Calculated properties

| crystal | case | functional | remark | core-level Mo 3d5/2 binding energy (from the Fermi level, calibrated to one measured line) [eV] | core-level Mo 3d5/2 binding-energy shift (relative to the substrate's own line) [eV] | initial-state part of the Mo 3d5/2 shift (relative to the substrate's own line) [eV] | final-state (screening) part of the Mo 3d5/2 shift (relative to the substrate's own line) [eV] |
|---|---|---|---|---|---|---|---|
| clean Mo(110) | surface Mo atom (bonded to 10 Mo, and to Ti of the adsorbate; level with the adsorbate-free surface's top heavy atom; one of 2 alike) beside the adsorbed product of the step TiCl2* → TiCl* + Cl* (earlier: TiCl4 dissociates at its bond to Cl, then the fragment gives Cl to the face), adsorbed at an areal density of 0.89/nm² | r2SCAN ΔSCF on r2SCAN+rVV10 geometries | its lab check passed, but had no case like this; the product may have lower forms | 227.50 | -0.40 | -0.40 | 0.00 |